Computed values

- tetragonal O4Pb2Pu (space group P4/nmm): r2SCAN+rVV10 net magnetic moment μ 0.00 Bohr magnetons per atom